| crystal | symmetry | functional | result |
|---|---|---|---|
| Ba7Al4Sb9 | Pmmn | HSE06 hybrid DFT | calculated bandgap 0.00 eV |
| monoclinic VKBrCl4 | C2/m | r²SCAN+U+rVV10 shifted to the HSE06 gap | static index of refraction (electronic only) 1.91; ε_inf 3.66; refractive index at 589 nm 2.03; long-wavelength birefringence 0.151; birefringence Δn at 589 nm 0.196; direct-transition absorption onset at α = 1 × 10⁴ cm⁻¹ 2.51 eV |
| tetragonal calcium cobalt iridium boride CaCoIrB2 | I-4m2 | r2SCAN meta-GGA | occupation n_3d per Co atom 7.9; occupied Co 3d band center relative to the Fermi level -1.96 eV; occupation n_5d per Ir atom 7.9; occupied Ir 5d band center relative to the Fermi level -4.40 eV; occupation n_2p per B atom 2.6; occupied B 2p band center relative to the Fermi level -3.95 eV |
| C15b Be5Au | - | r2SCAN meta-GGA | occupation n_5d per Au atom 9.3; occupied Au 5d band center relative to the Fermi level -7.05 eV |
| L12 Pt3Tm | - | r2SCAN meta-GGA | D(E_F) 0.72 per eV per atom |
| Na2OsO5(O2) | P21 | r²SCAN shifted to the HSE06 gap | direct-transition absorption onset at α = 1 × 10⁴ cm⁻¹ 3.11 eV; calculated onset–gap separation (E_onset − E_gap) 0.13 eV; direct-transition absorption onset at α = 10 × 10⁴ cm⁻¹ 3.77 eV; coefficient of direct absorption for 589 nm light 0.00 per μm; limiting efficiency of a 0.5-micrometre-thick solar cell based on the direct absorption spectrum 2.9 % |
| Li4MgPoO6 | C2 | r²SCAN shifted to the HSE06 gap | static index of refraction (electronic only) 1.91; ε_inf 3.64; refractive index at 589 nm 1.97; long-wavelength birefringence 0.034; birefringence Δn at 589 nm 0.037; reciprocal dispersive power 21 |
| NaScGe2Cl8 | P-1 | r²SCAN+rVV10 | hole DOS effective mass 2.2 m0; effective density of states in the valence band at 300 K 8.4e+19 cm⁻³; energy separation between the two highest valence bands 0.08 eV |